First-principles data

When layered LiCoO2 (at 15 GPa) is calculated with GGA-PBEsol, the ΔV/V_0 is -7.759 %.
When tetragonal PtS (space group P4_2/mmc) (at 10 GPa) is calculated with GGA-PBEsol, the ΔV/V_0 is -6.167 %.
We ran GGA-PBEsol on hexagonal La2O2S (at 4 GPa) and found that its ΔV/V_0 is -3.372 %.
We ran GGA-PBEsol on AlB2-type ZrB2 (at 5 GPa) and found that its ΔV/V_0 is -1.907 %.
We ran GGA-PBEsol on wurtzite CdS (at 2 GPa) and found that its ΔV/V_0 is -2.989 %.
We ran GGA-PBEsol on tetragonal GeO2 (at 3 GPa) and found that its ΔV/V_0 is -1.287 %.
We ran GGA-PBEsol on Ti2AlC MAX phase (space group P6_3/mmc) (at 5 GPa) and found that its ΔV/V_0 is -3.150 %.
When alpha-MgH2 (space group P42/mnm) (at 7.5 GPa) is calculated with GGA-PBEsol, the ΔV/V_0 is -11.37 %.
We ran GGA-PBEsol on hcp Zn (at 20 GPa) and found that its ΔV/V_0 is -15.11 %.
We ran GGA-PBEsol on hexagonal WC (at 7.5 GPa) and found that its ΔV/V_0 is -1.762 %.